| Crystal | Space group | Method | Remark | Magnetization M [μB per atom] |
|---|---|---|---|---|
| BaMn2Sb2 | I4/mmm | PBE+D3 | D3 may have made this false; in its own antiferromagnetic order | 0.0 |
| Ni3TeO6 | R3 | BEEF-vdW | - | 0.2 |
| orthorhombic ScGdO3 | - | revPBE | in its own antiferromagnetic order | 0.0 |
| IrSi3 | P63mc | rev-vdW-DF2 | - | 0.0 |